HSE06 gives the Mg$_\text{Si}$-Sn$_\text{Si}$ associate in quartz (SiO$_2$) (space group No. 154) (charge -1, spin 1/2, about C1 symmetry, nucleus: Mg with 4 O at 1.82 to 2.01 Å, part of the defect, 2.01 Å from the atom with the most spin) (remark: HSE06, which gave the structure, may spread the hole too far; the isotropic part lacks core polarization) a principal value of A(²⁵Mg) with the lowest magnitude of 3.39 MHz, a ²⁵Mg A-tensor eigenvalue ranked second by absolute value of 3.76 MHz and a principal value of A(²⁵Mg) with the greatest magnitude of 4.01 MHz. HSE06 gives Sn on La's site in hexagonal La2O3 (space group P-3m1) (net spin 1 μB at charge 0 and 0 μB at charge -1) (remark: one charge is never the lowest (negative U); the host also self-traps holes; such values missed their lab check) a full width at half maximum of the emission band at 0 K for hole capture at charge -1 of 0.49 eV. r²SCAN+rVV10 gives one N2 molecule in Ga$_2$O$_3$ in the amorphous state (at rest in the lowest-energy site of one cell, centered 0.77 Å from the nearest atom of the pristine glass, shortest contact N–O 2.48 Å) (remark: a learned potential made the glass; bonds of the glass change) an overall charge on the molecule by Bader partitioning of -0.09 e, a bond distance within the molecule of 1.113 Å, a maximum displacement d$_{max}$ of any glass atom of 1.87 Å and a glass strain energy of 0.34 eV. B3LYP-D4/C-PCM predicts that the third transition state in the aqueous cleavage of the Si-O bond of Si(OH)F2-OSiH3 (a cluster model of SiO2) by water (6 further explicit waters, in pure water, associative path; at this point: Si-O breaks and H transfer) has a silicon–oxygen separation along the bond to the leaving group of 2.203 Å and a magnitude of the imaginary vibrational frequency of 149 cm^-1. r2SCAN gives F on O's site next to Zr on Y's site in cubic Y2O3 (space group Ia-3) (charge -2, on the Y site with 6 O at 2.25 to 2.33 Å) (remark: the ground state's spin is unsure) a Bader effective charge of an individual O atom at a distance of 4.0 Å from the defect center of -1.44 e, a Bader effective charge of an individual Y atom at a distance of 4.2 Å from the defect center of 2.23 e, a Bader effective charge of an individual O atom at a distance of 4.8 Å from the defect center of -1.46 e, a Bader effective charge of an individual Y atom at a distance of 5.0 Å from the defect center of 2.09 e and a Bader effective charge of an individual Y atom at a distance of 5.4 Å from the defect center of 2.20 e. HSE06-D3(BJ) predicts that the band of the Al-O stretch of OH bonded to two Al (one mode per cell) at the reacting site after the step O-H* + SiMe3Cl → O-SiMe3* + HCl on hydroxylated (0001) surface of α-Al$_2$O$_3$ at a bridging OH coverage of 15.3 nm⁻² (in-plane cell area of 1.4 nm²) (remark: such values missed their lab check in r2SCAN+rVV10; the product may have lower forms; less sure, as it couples to atoms that were held) has a harmonic vibrational frequency of 665 cm^-1. RPBE//r²SCAN+rVV10 predicts that the etch step (*Ge)(*GeH)2Ge• + CH2F2(g) → (*Ge)(*GeH)2GeF + CH2F(g) (the dangling bond taking F from CH2F2) on H/Ge(110) at a coverage of one H on every top-layer Ge atom (simulation cell of 1.36 nm²) (remark: not checked against measurements) has an adsorption energy ΔE$_{ads}$ of the unreacted species (more negative = more strongly bound) of 0.07 eV, an energy of the separated products relative to the separated reactants of 0.44 eV, a ΔE (separated reactants → adsorbed products) of 0.53 eV and an energy required to desorb the volatile reaction product of -0.09 eV. r²SCAN+rVV10 on r²SCAN geometries gives zinc interstitial in amorphous GeO$_2$ (E$_F$ = (E$_{VBM}$ + E$_{CBM}$)/2) (remark: not checked against measurements; a learned potential made the glass) a charge state with the lowest formation energy of 2 e. PBEsol on r²SCAN geometries gives Y migration by the vacancy mechanism in Ti5Si3 (space group P63/mcm) (on Ti's site, paired with a vacancy of Ti) (remark: not checked against measurements; an upper bound; activation energies built on it missed their lab check) a migration energy along [001] of 2.79 eV, an upper limit on the migration energy for diffusion in all three dimensions of 4.13 eV and a highest saddle-point energy for solute jumps, relative to the most stable solute–vacancy pair of 1.55 eV. r2SCAN predicts that Cu$_3$Sn (space group No. 59) (D0ₐ-type (b < c < a), shear on the (010) plane in the [100] direction, all other stresses relaxed to zero) has a true shear stress at a shear strain of 1.4% of 0.87 GPa, a true shear stress at a shear strain of 3.5% of 2.08 GPa, a true shear stress at a shear strain of 7% of 3.78 GPa, a true shear stress at a shear strain of 10.5% of 5.15 GPa, a true shear stress at a shear strain of 14% of 5.63 GPa and a true shear stress at a shear strain of 17.5% of 5.82 GPa. LAK on r²SCAN geometries predicts that an O atom (bonded to 2 Ga and 1 Zn; 2.90 Å from the defect) at interstitial H (charge -1; as H on metal; nearest metals Ga at 1.6 Å, Ga at 2.5 Å, Zn at 2.7 Å, Ga at 2.8 Å and Zn at 3.0 Å) in amorphous Ga-Zn-O with Ga:Zn = 1:1 (remark: such values missed their lab check; a learned potential made the glass; usually not the lowest form at this charge; includes a lasting rearrangement of the glass) has a ¹⁷O NMR quadrupolar coupling parameter C_Q of 4.76 MHz. r2SCAN predicts that arsenic on the silicon sublattice at the Si core of a basal 90° Shockley partial in SiC (space group No. 186) (4H polytype, Burgers vector 1/3⟨1-100⟩, line along ⟨11-20⟩, glide plane (0001), core structure: glide set, with the double-period reconstruction, one defect per 12.3 Å of line) (remark: this method missed its lab check in Si) has a defect–dislocation interaction energy at defect charge q = +1, with attraction counted as positive of 0.95 eV.